Simulation summary

- Rb2NpCl2F4 (space group C2/m): r2SCAN+rVV10 site moments (Np) 2.54 μB
- CuFeMnTe4 (space group P4_122): r2SCAN meta-GGA site moments (Cu) -0.09 μB, site moments (Mn) 3.90 μB, site moments (Fe) 2.83 μB
- C12H16N4NiO4S (space group C2/c): r2SCAN+rVV10 site moments (Ni) 1.63 μB
- CaCuF6Mg (space group C2/c): r2SCAN+U site moments (Cu) 0.82 μB